Q: What does r²SCAN+rVV10 give for C16H38Br2N2O2 in P-1, No. 2?
A: The electron effective mass m* is 1.20 mₑ.

Task: estimate the r2SCAN result for Ba3Al4O9 (barium aluminum oxide) in P-1, No. 2.
Answer: electron effective mass m* 0.47 mₑ

Q: What does r²SCAN+rVV10 give for Sr3In2As4 (strontium indium arsenide) in Pnnm, No. 58?
A: The electron effective mass m* is 0.11 mₑ.

Q: What does r²SCAN+rVV10 give for Sr5Ge2Te2 in Cmce?
A: The electron effective mass m* is 0.74 mₑ.

Task: estimate the r2SCAN result for Cd7P10 (cadmium phosphide) in Fdd2, No. 43.
Answer: electron effective mass m* 0.39 mₑ

Task: estimate the r²SCAN+rVV10 result for FrRb4I5 (francium rubidium iodide) in R-3m, No. 166.
Answer: electron effective mass m* 0.38 mₑ

Q: What does r²SCAN+rVV10 give for Cu5PdCl12 (copper palladium chloride) in P-1, No. 2?
A: The electron effective mass m* is 18.00 mₑ.

Q: What does r2SCAN give for rubidium periodate in I4_1/a, No. 88?
A: The electron effective mass m* is 0.79 mₑ.

Q: What does r²SCAN+rVV10 give for Rb2NaInP2 (rubidium sodium indium phosphide) in Ibam, No. 72?
A: The electron effective mass m* is 0.20 mₑ.

Q: What does r²SCAN+rVV10 give for rubidium tetrabromozincate in Pnma, No. 62?
A: The electron effective mass m* is 0.38 mₑ.

Task: estimate the r2SCAN result for Be2ZnH6 (beryllium zinc hydride) in Ibam, No. 72.
Answer: electron effective mass m* 0.58 mₑ

Q: What does r²SCAN+rVV10 give for C14H14N4O2 in P-1?
A: The electron effective mass m* is 9.80 mₑ.